At the r2SCAN+rVV10 level, a cubic C(100)/cubic KCl(100) junction, fit 3 shows an ideal work of separation (W<sub>sep</sub>) of 0.330 J/m^2 and a shortest interatomic distance across the interface of 3.09 angstrom.
At the r2SCAN+rVV10 level, a cubic Si(100)/orthorhombic YScO<sub>3</sub>(001) junction, fit 2 shows an ideal work of separation (W<sub>sep</sub>) of 1.58 J/m^2, a shortest interatomic distance across the interface of 1.72 angstrom and an interface dipole Δ of 2.29 eV.
At the r2SCAN+rVV10 level, a cubic Ag(110)/cubic GaAs(110) junction (remark: this method failed a lab check: work of separation) shows an ideal work of separation (W<sub>sep</sub>) of 1.14 J/m^2.
According to r2SCAN+rVV10, a cubic Y<sub>3</sub>Al<sub>5</sub>O<sub>12</sub>(110)/tetragonal Sr<sub>2</sub>TiO<sub>4</sub>(110) junction has an ideal work of separation (W<sub>sep</sub>) of 1.75 J/m^2, a shortest interatomic distance across the interface of 1.78 angstrom and an interface dipole Δ of 0.186 eV.
At the r2SCAN+rVV10 level, a cubic YSe(100)/cubic Mo(100) junction shows an ideal work of separation (W<sub>sep</sub>) of 2.02 J/m^2, a shortest interatomic distance across the interface of 2.58 angstrom and a contact potential difference Φ(YSe) − Φ(Mo) of -1.16 eV.
At the r2SCAN+rVV10 level, a cubic ZnS(100)/cubic RbH(100) junction shows an ideal work of separation (W<sub>sep</sub>) of 0.719 J/m^2, a shortest interatomic distance across the interface of 1.61 angstrom and an interface dipole Δ of 1.66 eV.
At the r2SCAN+rVV10 level, orthorhombic RuP2(101) on top of rhombohedral LiCoO2(10-14) shows an ideal work of separation (W<sub>sep</sub>) of 1.63 J/m^2, a shortest interatomic distance across the interface of 1.68 angstrom and an interface dipole Δ of 0.754 eV.
At the r2SCAN+rVV10 level, an AgMg(110)/HfO<sub>2</sub>(111) (baddeleyite structure) stack (remark: this method failed a lab check: a work of adhesion's change between two substrates) shows a separation work of 0.960 J/m^2, an effective work of adhesion min(W<sub>sep</sub>, 2γ_metal) of 0.965 J/m^2 and a wetting angle of 96.6 °.
According to r2SCAN+rVV10, a tetragonal In(110)/cubic Ir<sub>2</sub>P(111) junction, fit 4 has an ideal work of separation (W<sub>sep</sub>) of 2.57 J/m^2, a shortest interatomic distance across the interface of 2.69 angstrom and a contact potential difference Φ(In) − Φ(Ir<sub>2</sub>P) of -0.919 eV.
At the r2SCAN+rVV10 level, R-3m Bi2Te2Se(0001) on F-43m CdSe(111)A shows an ideal work of separation (W<sub>sep</sub>) of 0.350 J/m^2, a shortest interatomic distance across the interface of 3.18 angstrom and an interface dipole Δ of -0.393 eV.
At the r2SCAN+rVV10 level, an orthorhombic Sb<sub>2</sub>Se<sub>3</sub>(100)/tetragonal AlGaAs<sub>2</sub>(100) [zincblende (110)] junction shows an ideal work of separation (W<sub>sep</sub>) of 0.436 J/m^2, a shortest interatomic distance across the interface of 2.54 angstrom and an interface dipole Δ of -0.689 eV.
According to r2SCAN+rVV10, an orthorhombic YSi(111)/rhombohedral Pt<sub>3</sub>Te<sub>4</sub>(0001) junction has an ideal work of separation (W<sub>sep</sub>) of 1.20 J/m^2, a shortest interatomic distance across the interface of 2.58 angstrom and a contact potential difference Φ(YSi) − Φ(Pt<sub>3</sub>Te<sub>4</sub>) of -1.11 eV.